amorphous gallium-zinc oxide (5:1 Ga:Zn), Ga atom (bonded to 5 O; to 4 O without the defect; 2.63 Å from the defect) at interstitial H (charge +1; as a hydroxyl; nearest metals Ga at 2.4 Å, Zn at 2.6 Å, Ga at 2.6 Å, Zn at 3.1 Å and Ga at 3.1 Å) by r²SCAN (remark: such values missed their lab check; a learned potential made the glass; includes a lasting rearrangement of the glass) -> quadrupole coupling C_Q of ⁷¹Ga 11.7 MHz, field-gradient asymmetry η 0.42
amorphous indium gallium zinc oxide with an atomic ratio of In:Ga:Zn = 1:4:1, Ga atom (bonded to 6 O; 3.82 Å from the defect) at an O vacancy holding two H (charge +2; as one H on metal and a hydroxyl; the missing O was bonded to 1 In, 1 Ga and 1 Zn; nearest metals Ga at 2.0 Å, In at 2.2 Å, Zn at 2.2 Å, Ga at 3.2 Å and Ga at 3.8 Å) by LAK on r²SCAN geometries (remark: such values missed their lab check; a learned potential made the glass) -> quadrupole coupling C_Q of ⁷¹Ga -19.0 MHz
amorphous indium-gallium oxide (1:5 In:Ga), Ga atom (bonded to 5 O at 1.91 to 1.98 Å), non-defective cell, melt-quench realization 5 by r²SCAN (remark: such values missed their lab check; a learned potential made the glass) -> quadrupole coupling C_Q of ⁷¹Ga 16.4 MHz, field-gradient asymmetry η 0.46
amorphous indium-gallium oxide (1:1 In:Ga), Ga atom (bonded to 4 O; 3.00 Å from the defect) at interstitial H (charge +1; as a hydroxyl; nearest metals Ga at 2.4 Å, Ga at 2.4 Å, In at 2.8 Å, In at 2.9 Å and Ga at 3.0 Å) by LAK on r²SCAN geometries (remark: such values missed their lab check; a learned potential made the glass; includes a lasting rearrangement of the glass) -> quadrupole coupling C_Q of ⁷¹Ga 18.5 MHz
amorphous indium-gallium oxide (1:2 In:Ga), Ga atom (bonded to 4 O at 1.77 to 1.92 Å), non-defective cell, melt-quench realization 8 by HSE06 on r²SCAN geometries (remark: such values missed their lab check; a learned potential made the glass) -> quadrupole coupling C_Q of ⁷¹Ga 23.3 MHz
non-crystalline InGaZnO₄, Ga atom (bonded to 5 O; 3.56 Å from the defect) at an O vacancy holding one H (charge -1; as H on metal; the missing O was bonded to 2 In and 1 Zn; nearest metals In at 1.8 Å, In at 1.9 Å, Zn at 2.2 Å, Ga at 2.8 Å and Ga at 3.0 Å) by r²SCAN (remark: such values missed their lab check; a learned potential made the glass; the structure isn't a minimum in HSE06; it may ionize in a larger cell; metals trap two of the electrons, and in HSE06 such forms are almost never as stable as charge +1) -> quadrupole coupling C_Q of ⁷¹Ga 13.9 MHz, field-gradient asymmetry η 0.74
amorphous gallium-zinc oxide (2:1 Ga:Zn), Ga atom (bonded to 5 O; 3.56 Å from the defect) at an O vacancy holding one H (charge -1; as H on metal; the missing O was bonded to 2 Ga and 1 Zn; nearest metals Ga at 1.4 Å, Zn at 1.8 Å, Ga at 2.2 Å, Ga at 3.1 Å and Ga at 3.2 Å) by LAK on r²SCAN geometries (remark: such values missed their lab check; a learned potential made the glass; metals trap two of the electrons) -> quadrupole coupling C_Q of ⁷¹Ga 14.7 MHz
amorphous indium gallium zinc oxide with an atomic ratio of In:Ga:Zn = 3:2:1, Ga atom (bonded to 4 O at 1.83 to 1.88 Å) (the lower in coupling of 2 such), non-defective cell, melt-quench realization 3 by HSE06 on r²SCAN geometries (remark: such values missed their lab check; a learned potential made the glass) -> quadrupole coupling C_Q of ⁷¹Ga 16.1 MHz